[HSE06 on r2SCAN+rVV10 geometries] vacuum-separated HfO2 (010) slab containing 6 cation layers and constructed from the monoclinic structure (space group P21/c), 2x1 slab supercell without adsorbates (remark: not checked against measurements): specific surface energy (mean of both faces) = 1.43 J/m², total energy relative to the bulk m-phase (P21/c) = 390.9 meV per cation, absolute difference in E_vac between the top and bottom surfaces = 0.00 eV
[PBEsol on r2SCAN+rVV10 geometries] T-phase (P42/nmc) ZrO2 (112) film with 8 layers of metal ions and vacuum on both sides, indices in the a, b, c = 3.6, 3.6, 5.2 Å setting, adsorbate-free (remark: not checked against measurements; it may have no barrier to the lower form; only metastable): specific surface energy (mean of both faces) = 1.59 J/m², total energy relative to the bulk m-phase (P21/c) = 537.5 meV per cation, absolute difference in E_vac between the top and bottom surfaces = 0.02 eV